rSCAN gives In2 N4 Sc1 Y1 (C2) (remark: doubtful: it includes the strain energy of another functional's geometry) a relative energy vs. the Pmm2 ordering with 46% heteroatomic pairs of 8.477 meV per atom.